Computed values

Crystal	Symmetry	Case	Theory	Mean electron effective mass [m_e]
monoclinic C₂₄H₂₈N₂O₄	C2/c	under 1 GPa pressure	rVV10	1.59
monoclinic SiF₄	C2/c	at the lattice parameters of GeF₄	MGGAC	0.64
monoclinic SrPdP₆	C2/m	-	sX-LDA	0.17
Cs2TeAt6	I4/mmm	-	DFT-r2SCAN	0.19
spinel ZnGa₂O₄	Fd3̄m	+1.5% biaxial strain in (001), no Poisson relaxation	DFT-PBEsol	0.22
rhombohedral Cd₃S₂Se	R3m	-	DFT-HSE06	0.15
tetragonal Ba₂Al₂O₅	P4/mmm	-	DFT-r2SCAN	0.68
triclinic C₁₈H₁₅BrF₃NO	P1	-	DFT (LDA)	2.16